Calculated properties

| formula | symmetry | case | method | remark | result |
|---|---|---|---|---|---|
| CaTiCd4Sb4 | P2/m | - | DFT (PBEsol) | - | lattice constant a 7.195 Å; lattice constant b 4.720 Å; lattice constant c 7.630 Å; density 6.567 g/cm³; mean distance to the nearest neighbour 2.893 Å; β of the conventional cell 90.63 ° |
| La2CoO4 | I4/mmm | +2.4% biaxial strain in the (001) plane, other dimensions held | DFT (PBEsol) | - | net magnetic moment 0.26 μB per atom |
| AgNaBeF4 | P63 | - | SevenNet-0 (machine-learned potential) | without LO-TO splitting | highest zone-center phonon frequency 838 cm⁻¹ |
| SnWO5 | Pmm2 | - | PET-OMat-S (machine-learned potential) | doubtful: it relaxed to a cell whose proportions differ from the given one's by over 8% | volume 13.1 Å³ per atom |
| ordered Ga0.5In0.5N | R-3m | - | DFT (PBEsol) | doubtful | hole mass (harmonic mean over directions) 0.597 m_e |
| MnFeCo2Ni4 | Pmm2 | +1.5% biaxial strain in the (001) plane | MEAM (force field) | - | energy relative to the unstrained cell 3.769 meV/atom; mean in-plane stress, positive in tension 3.491 GPa |
| AlW7 | Cmmm | - | r2SCAN meta-GGA | - | density of states within about 0.2 eV of the Fermi level 0.409 states/eV per atom |
| Mg2SnPCl3 | P4/mmm | - | LDA (VWN) | - | density of states within about 0.2 eV of the Fermi level 0.144 states/eV per atom |